Calculated properties

Eu(OH)2I (space group P21/m)
functional: DFT-r2SCAN
mass density: 5.65 g/cm^3
formation energy ΔE_cp relative to the most competing phases: -31 meV/atom
atomisation energy per atom: 4.09 eV per atom
electronic density of states at the Fermi level N(E_F): 0.80 per eV per atom

Rb2PtAs2 (space group Cmcm)
functional: DFT-PBE
mass density: 5.33 g/cm^3
formation energy ΔE_cp relative to the most competing phases: -133 meV/atom
atomisation energy per atom: 3.10 eV per atom